## SiH2Cl2* → SiHCl2* + H* on Cl-precovered Co/Si-terminated CoSi(100) (8.5 Cl/nm²), 1.17 nm² cell
harmonic transition-state theory on rev-vdW-DF2 results
remark: this method missed its lab check on clean surfaces' barriers; the surface itself rearranges; getting through the layer probably has a higher barrier
log10 γ (reaction probability per gas-phase collision with the surface, no blocking by the layer, 300 °C): -11.1

## hydroxylated monoclinic HfO2(-111) surface (2.3 terminal OH/nm², 2.3 bridging OH/nm²), N atom (in C10H24MoN3; bonded to C and Mo, and to Hf of the surface) of the adsorbed product of the step O-H* + Mo(NtBu)2(NMe2)2 → O-Mo(NtBu)2(NMe2)* + HNMe2, coverage 0.76 per nm²
r2SCAN on r2SCAN+rVV10 geometries results
remark: the product may have lower forms
initial-state Bader charge of N (no core hole): -1.22 e
Bader charge on N in the core-hole state, including the charge of the hole: -1.15 e
gain in QTAIM electron population of the adsorbate due to the core hole (exaggerates the charge transfer): 0.31

## reaction [BiCl4(H2O)2]⁻ + Cl⁻ ⇌ [BiCl5(H2O)]²⁻ + H2O in aqueous solution
ωB97M-V/SMD//B3LYP-D4 with 12 explicit outer waters results
remark: this method missed its lab check; the method's mean absolute error on like measurements is 1.8 log units; a species may have a lower form
log10 K_assoc at T = 25 °C: -1.2
standard Gibbs free energy of reaction at 25 °C: 6.9 kJ/mol

## amorphous ZrO2 on amorphous Al2O3, O atom (bonded to 2 Al at 1.81 to 1.88 Å and 1 Zr at 2.22 Å; 4.4 Å from the defect's centre; 1.5 Å into the amorphous Al2O3 from the interface) at an O vacancy (charge +2; 0.6 Å into the amorphous ZrO2 from the interface) in a stack
r2SCAN ΔSCF on HSE06 geometries results
remark: atoms' shifts narrowly missed their lab check; one small model of the interface; includes a wider rearrangement of the stack; includes this model's interface dipole
ΔE_B(O 1s) referenced to the average line position inside the a-ZrO2 layer without the defect: 1.70 eV